crystal, space group, theory, remark, bulk modulus [GPa], measured
monoclinic NbCl2Br2, "Cm, no. 8", PET-OMat-S+D3(BJ) (machine-learned potential), -, 14, -
rhombohedral KYF4, "R-3m, no. 166", PBE, -, 49, -
tetragonal KNaHI, "P4mm, no. 99", r2SCAN, -, 13, -
rhombohedral Al2NP, "R3m, no. 160", PBE, -, 111, -
orthorhombic CuGaCd, "Pmmm, no. 47", PET-OMAD-S (machine-learned potential), -, 78, -
orthorhombic Fe3Co2Ni, "Cmmm, no. 65", EAM (force field), doubtful: it relaxed to a cell whose proportions differ from the given one's by over 8%, 167, -
Ta, Im-3m, r2SCAN, -, 202, "bulk modulus = 197 GPa (polycrystal, 293 K)"
rhombohedral Y4AgHg2In, "R-3m, no. 166", PET-OMat-S (machine-learned potential), -, 59, -
antiperovskite Sc3AlC, -, PET-OMat-S (machine-learned potential), -, 98, -
tetragonal Hf2Si2PCl, "P4mm, no. 99", PBE, -, 116, -
tetragonal CaMgNH, "I-4m2, no. 119", PET-MAD-S 1.6 (machine-learned potential), -, 72, -
hexagonal ordered In0.5Ga0.5Se, "P63mc, no. 186", PBE+D3(BJ), -, 33, -